Formula & Symmetry & System & Method & Remark & Result \\
\hline
β-gallium oxide & C2/m, no. 12 & N at the O position neighboring Zn at the Ga position, charge +2, spin 1, on the Ga site with 4 O at a mean 1.84 Å and the O site with 3 Ga at a mean 1.91 Å, about C1 symmetry & DFT-HSE06 & the ground state is unsure & net spin on all the Ga atoms 0.05 electrons; net spin on all the N atoms 1.32 electrons; net spin on all the O atoms 0.58 electrons; net spin on all the Zn atoms 0.04 electrons \\
wurtzite GaN & P63mc & interstitial Rh, charge 0, spin 1/2, about C1 symmetry & DFT-HSE06 & - & net spin on all the Ga atoms 0.03 electrons; net spin on all the N atoms 0.37 electrons; net spin on all the Rh atoms 0.60 electrons \\